DFT results

With r2SCAN, we obtain for Cr4 N3 Si1 (P6_3/mmc, no. 194) (remark: not the ground state) a mean atomic volume of 10.0 Å³/atom.
With TPSS, we obtain for W2Si3C5 (Imm2) (remark: doubtful: it includes the strain energy of another functional's geometry) a ΔHf of 0.30 eV atom⁻¹.
With PET-MAD-S 1.6 (machine-learned potential), we obtain for NaBrF6 (R-3m) (remark: without LO-TO splitting) a highest-frequency Γ mode without LO–TO splitting of 571 cm-1.
Calculations on Ga4 Sb2 Sn1 Te1 (Cm, no. 8) with mBEEF (remark: doubtful: it includes the strain energy of another functional's geometry) yield an energy relative to the ordered I-42m structure of 30.59 meV/atom.